PET-OMat-S (machine-learned potential) predicts that monoclinic CN3Ti4 in C2/m has a minimum optical phonon frequency ω_min at the Γ point (imaginary modes negative) of 193.9 cm⁻¹.
r²SCAN+rVV10 predicts that HfCoSi in F-43m has a DOS within ~0.2 eV of EF of 0.861 states/eV per atom, an average Fermi velocity of 2.352 10⁵ m/s, an electron spin polarization in an energy window around EF of -73.59 % and a largest single-site spin moment (m_max) of 0.692 μB.
PBE gives the (101) β-elemental tin surface in I41/amd (slab thickness = 17.0 Å) a DOS within ~0.2 eV of EF of 0.534 states/eV per atom.
PBEsol gives neutral V_Cu in rhombohedral CuFeO6Ti2 in R3 (40-atom supercell) a mean outward displacement of first-shell atoms from the defect site of 0.102 Å and a greatest distance moved by any host atom of 0.105 Å.
PBEsol predicts that S_N (site 4 of 8) in monoclinic GeN8Si4Sn in Pm (4.17% S doping) has a mean dopant-site bond length (CN = 3) of 2.262 Å and a volume change per atom of 1.831 %.
PBE gives F_O (site 2 of 4) in tetragonal BaSrTi2O6 (BST 50/50) in P4mm (substitution level 1/24) an energy of substitution of -0.58 eV.
PET-OMat-S (machine-learned potential) gives a 2D form of monoclinic HfNbS6Zr in Cm (1L) (remark: doubtful: it includes the strain energy of another functional's geometry) an E_f of -1.35 eV/atom.
LAK gives the (100) surface of TaNbN2 in Imm2 (10.1 Å film) (remark: doubtful: it includes the strain energy of another functional's geometry) a surface energy σ of 3.35 J/m2.
optB88-vdW gives a neutral O vacancy in antiperovskite Sr3PbO in Pm-3m (40-atom cell, from the pure elements) (remark: doubtful) an energy of formation of 7.33 eV.
MACE-MPA-0 (machine-learned potential) gives a (110)-oriented surface of monoclinic KHS (potassium sulfhydrate) in P21/m (slab thickness = 9.5 Å) a surface energy σ of 0.12 J/m2.
RPBE gives a neutral Sn interstitial in SnSi2Ge3 in P1 (24-atom cell) a computed energy of the lowest unoccupied state relative to the highest occupied state of 0.000 eV.
PBE+D3 predicts that rhombohedral ZnSiN2 (zinc silicon nitride) in R3m has a hole conductivity effective mass (directional harmonic mean) of 0.535 m₀.
LAK predicts that neutral S_Sb in ullmannite (nickel antimonide sulfide) (24-atom supercell) has a DOS within ~0.4 eV of EF of 0.491 states/eV per atom.
As measured, WO2 (P21/c) has a work function of 4.95 eV. PBE predicts that the (001) surface of rutile WO2 in P42/mnm (6.8 Å film) has a work function Φ of 4.06 eV.
r²SCAN+rVV10 gives a neutral Nb vacancy (site 4 of 4) in TaNb5C6 in P-6 (36-atom cell) a DOS within ~0.4 eV of EF of 0.300 states/eV per atom.
PBEsol predicts that a (001)-oriented surface of cubic ReTe2 (rhenium ditelluride) in Pa-3 (slab thickness = 9.8 Å) has a work function Φ of 4.58 eV.
PBEsol predicts that the (110) monoclinic In6Sn surface in C2/m (slab thickness = 9.7 Å) has a DOS within ~0.2 eV of EF of 0.417 states/eV per atom.
LDA gives Na_Pb (site 2 of 2) in rhombohedral Pb3Se4Sn in R-3m (substitution level 1/12) a computed energy of the lowest unoccupied state relative to the highest occupied state of 0.000 eV.
PBEsol predicts that the (010) monoclinic In5Sn surface in C2/m (slab thickness = 3.4 Å) has a work function Φ of 4.08 eV.
PBEsol predicts that a slab model of the (001) surface of CoFe2O3 (t ≈ 13 Å, outermost Fe atoms replaced with Ni) has a total magnetic moment per atom of 1.44 μ_B/atom.
PET-MAD-S 1.6 (machine-learned potential) predicts that orthorhombic Cl6CsRbSr2 in Amm2 has a volume per atom of 33.4 Å^3/atom.
PBE+D3(BJ) gives a 2D form of monoclinic Te4TiZr in P2/m (2-layer-thick film) an energy of cleavage of 0.64 J/m2.
rev-vdW-DF2 predicts that CdPTe3 in R-3 has a conduction-band effective mass of 0.15 m₀.
PBEsol+D3(BJ) gives tetragonal AsClF5KRb2 in I4mm a computed band-gap energy of 4.34 eV.